According to r2SCAN on HSE06 geometries, interstitial O in 4H-SiC in P63mc (4H polytype, charge +1, spin 1/2, about Cs symmetry, nucleus: Si with 4 C at 1.86 to 1.89 Å, 4.41 Å from the atom with the most spin, mean of 2 alike) (remark: the isotropic part lacks core polarization) has an isotropic ²⁹Si hyperfine coupling a of -13.0 MHz and an axial ²⁹Si hyperfine coupling b (A∥ = a + 2b) of -1.56 MHz.